According to LAK on r2SCAN geometries, an In atom (bonded to 5 O and 1 H; to 5 O without the defect; 2.01 Å from the defect) at interstitial H (charge -1; as H on metal; nearest metals In at 1.7 Å, In at 2.0 Å, In at 3.0 Å, In at 3.3 Å and In at 3.4 Å) in amorphous In-Ga oxide (In:Ga = 3:1) (remark: such values missed their lab check, which had only other elements; a learned potential made the glass; usually not the lowest form at this charge) has a ¹¹⁵In NMR quadrupolar coupling parameter C_Q of 130 MHz. At the LAK on r2SCAN geometries level, an In atom (bonded to 5 O and 1 H; to 6 O without the defect; 2.04 Å from the defect) at an O vacancy holding two H (charge 0; as two H on metals; the missing O was bonded to 4 In; nearest metals In at 2.1 Å, In at 2.2 Å, In at 2.4 Å, In at 2.9 Å and In at 3.9 Å) in amorphous In2O3 (remark: such values missed their lab check, which had only other elements; a learned potential made the glass) shows a ¹¹⁵In NMR quadrupolar coupling parameter C_Q of -213 MHz.